Computed values

hybrid DFT (HSE06) run on Co3AgCu2 intermetallic in #6 finished: density of states within about 0.4 eV of the Fermi energy = 0.288 states/eV per atom, spin polarization near the Fermi level = -16.27 %, highest spin magnetic moment among all atomic sites = 2.343 μ_B
PET-MAD-S 1.6 (machine-learned potential) run on ordered Sc0.4Ga0.2Al0.4N in #166 finished: heat of formation = -1.47 eV/atom
r2SCAN+SOC run on AuCu4Zn4 intermetallic in #139, point defect Hg_Zn, sublattice concentration 1/12 finished: density of states within about 0.4 eV of the Fermi energy = 0.280 states/eV per atom
HISS run on SrCa5S6 (strontium calcium sulfide) in #12, (0 1 0)-oriented surface, 18.1-Å-thick slab finished: ionization potential (IP) = 5.39 eV
DFT (LDA) run on Sr4SnS5 (strontium tin sulfide) in #87 (remark: doubtful) finished: reflectance at 589 nm = 14.36 %, RI at 589 nm = 2.220, Im(ñ) at 589 nm = 0.023
hybrid DFT (HSE06) run on α-OsP4(0 1 0) surface, 14.0-Å-thick slab finished: surface energy per unit area = 1.72 J/m2
MACE-MPA-0 (machine-learned potential) run on ordered Mg0.25Cd0.75Te in #121, neutral point defect Vac_Mg, 40-atom cell, μi = μi(pure element) finished: ΔEf = 1.96 eV
BEEF-vdW run on Y3Pt2Ni intermetallic in #11 finished: density of states within about 0.4 eV of the Fermi energy = 0.657 states/eV per atom
hybrid DFT (HSE06) run on Tl2PtCl6 in Fm-3m, (111) surface, 11.2 Å film finished: surface energy per unit area = 0.05 J/m2
sX-LDA run on H2HgNCl in #51 finished: calculated Eg (direct) = 3.490 eV
PET-OMat-S (machine-learned potential) run on Nb8In intermetallic in #139, (1 1 0)-oriented surface, 6.9-Å-thick slab finished: surface energy per unit area = 2.24 J/m2
hybrid DFT (HSE06) run on Y2Ir3Si5 (yttrium iridium silicide) in #15, point defect Al_Si (site 1 of 3), sublattice concentration 1/20 (remark: doubtful: it includes the strain energy of another functional's geometry) finished: energy of substitution = 0.28 eV